Computed values

At the LDA level, trigonal Ba2PbS3 (P-3m1) (P3m1 ordering, 17% unlike pairs) shows a calculated band gap of 1.19 eV.
According to PBEsol, tetragonal Ta2Sn (I4/mmm) has an E_form of -0.06 eV atom⁻¹.
At the PBEsol+DMFT level, orthorhombic Ta6MoCo5 (Immm) (remark: not the ground state) shows a calculated band gap of 0.00 eV.
According to SevenNet-l3i5+D3(BJ) (machine-learned potential), trigonal Sc2CI2 (P-3m1) has an E_form of -1.17 eV atom⁻¹.
At the r2SCAN level, trigonal SbGaN2 (P3m1) (3 GPa) shows a mean atomic volume of 15.3 Å³/atom.
According to r2SCAN+D3(BJ), triclinic C24H15NF6O8S8 (P-1) (remark: doubtful: the cell isn't fully relaxed) has an average electron effective mass of 3.97 m₀.
According to r2SCAN, tetragonal Pd2Ga (I4/mcm) has a calculated band gap of 0.00 eV.
At the PBEsol+DMFT level, tetragonal Mn2Mo3Pt2Ni3 (P4/mmm) shows a calculated band gap of 0.00 eV.